amorphous HfO₂ with 6.7 OH per 100 Å² of surface, reaction O-H* + Hf(NMe2)4 → O-Hf(NMe2)3* + HNMe2 (Hf(NMe2)4 = tetrakis(dimethylamido)hafnium) at a full inhibitor layer of 1-octanethiol (bound by OctSH + OH* → C8H17S* + H2O; 4.2 per nm²), less one molecule per cell,, surface cell area 1.19 nm²
functional: HSE06-D3(BJ)//r2SCAN+rVV10
remark: not checked against measurements; a surface atom is drawn up, over an unknown barrier; one patch of a glass that a learned potential made
reaction energy (from the separated reactants to the adsorbed products): 0.47 eV

clean Cu(111) surface, reaction [C4H7O2]* + Ru(EtCp)2 → EtCp* + [C4H7O2]Ru(EtCp)* (Ru(EtCp)2 = bis(ethylcyclopentadienyl)ruthenium) at a full inhibitor layer of butanoic acid (bound by nPrCOOH → C4H7O2* + ½ H2; 6.1 per nm²), surface cell area 1.48 nm²
functional: rev-vdW-DF2//r2SCAN+rVV10
remark: not checked against measurements; a surface atom is drawn up, over an unknown barrier; from a constrained structure, not a true saddle
transition-state energy (relative to the separated reactants): 6.99 eV
activation barrier (from the adsorbed state): 7.44 eV

amorphous SiO2 with 4.1 OH per nm², reaction O-H* + Ru(EtCp)2 → O-Ru(EtCp)* + EtCpH (Ru(EtCp)2 = bis(ethylcyclopentadienyl)ruthenium) at a full inhibitor layer of phenylphosphonic acid (bound by PhPO3H2 + OH* → PC6H6O3* + H2O; 3.4 per nm²), less one molecule per cell,, 1.45 nm² cell, gas at 10 Pa
functional: transition-state theory on rev-vdW-DF2//r2SCAN+rVV10
remark: not checked against measurements; from a constrained structure, not a true saddle; one patch of a glass that a learned potential made; the slab has a lower form; with estimated vibrations
Arrhenius activation energy of the reaction from the adsorbed state (250 °C): 2.48 eV
log10 of the rate constant of the reaction from the adsorbed state in s⁻¹ (250 °C): -12.8
log10 of the reaction probability per collision (250 °C): -25.9

clean TiN(100), tricarbonyl(trimethylenemethane)ruthenium adsorbed on a full inhibitor layer of trimethoxy(phenyl)silane (bound by SiPh(OMe)3 → SiC8H11O2* + CH3O*; 1.1 per nm²), surface cell area 1.78 nm²
functional: r2SCAN+rVV10
remark: not checked against measurements; the adsorbed precursor has a lower state, perhaps behind a barrier
molecular adsorption energy (negative if bound): -0.87 eV

clean Ru(0001) surface, reaction [C8H17S]* + Ru(EtCp)2 → EtCp* + [C8H17S]Ru(EtCp) (Ru(EtCp)2 = bis(ethylcyclopentadienyl)ruthenium) at a full inhibitor layer of 1-octanethiol (bound by OctSH → C8H17S* + ½ H2; 5.7 per nm²), 1.57 nm² supercell, gas pressure 10 Pa
functional: transition-state theory on rev-vdW-DF2//r2SCAN+rVV10
remark: not checked against measurements; an inhibitor lifts off the surface, over an unknown barrier; from a constrained structure, not a true saddle; the final products' energy is unknown; with estimated vibrations
log10 of the net rate per site in s⁻¹, ignoring competing reactions (150 °C): -93.7
log10 of the net rate per site in s⁻¹, ignoring competing reactions (250 °C): -76.1
log10 of the net rate per site in s⁻¹, ignoring competing reactions (350 °C): -64.1

clean W(110) surface, WOCl4 adsorbed on a full inhibitor layer of aniline (bound by aniline → C6H6N* + ½ H2; 2.7 per nm²), 1.48 nm² supercell, gas pressure 10 Pa
functional: transition-state theory on r2SCAN+rVV10
remark: not checked against measurements; each molecule is taken to wait as the bound ion; the adsorbed precursor is ionized, so this holds only at about one per cell; with estimated vibrations
log10 of the equilibrium fractional coverage by the intact molecule, ignoring reactions (400 °C): 0.0